At the DFT-PBEsol level, a neutral Sc interstitial in Sc2InGaO6 (space group R3) (40-atom cell, from the pure elements) (remark: doubtful: it includes the strain energy of another functional's geometry) shows a defect formation energy of 0.70 eV.
At the GLLB-SC level, rhombohedral BeZnS2 (space group R3m, no. 160) shows a theoretical lowest direct band-gap energy E_dir of 5.135 eV.
At the DFT-PBEsol level, NiAs-type CrSb (space group P63/mmc) shows a magnetization M of 1.30 μB/atom.
At the DFT (LDA) level, Hf substituting for Ti in C49 TiSi2 (space group Cmcm) (25% Hf) shows a N(E) within ~0.4 eV of E_F of 0.295 states/eV per atom.
At the DFT-PBE level, neutral Cu_i in orthorhombic ordered Sn0.375Ge0.625 (space group Amm2, no. 38) (cell size N_atoms = 32) shows a max. displacement of host atoms of 0.112 Å.
According to r2SCAN+D3(BJ), Te_I (next to 2 Cd) in tetragonal ordered Cd0.5Hg0.5I2 (space group P-4m2, no. 115) (Te doping level: 25%) (remark: doubtful) has a theoretical largest energy gap near the Fermi level of 0.670 eV.
According to DFT-r2SCAN, a two-dimensional structure of rhombohedral C (space group R-3m, no. 166) (2 layers thick) has a theoretical band gap of 0.00 eV. Experiment gives C (graphene) a band gap of 0.5 eV (monolayer, film, epitaxial layer periodically bonded to SiC substrate, grown at 1360 C; not free-standing graphene, angle-resolved photoemission).
According to DFT-PBEsol, the (0001) surface of beta-Si3N4 (space group P63/m) (4.4 Å film) has an E_vac − E_CBM of 4.65 eV. Experiment gives Si3N4 (amorphous) an electron affinity of 2.1 eV.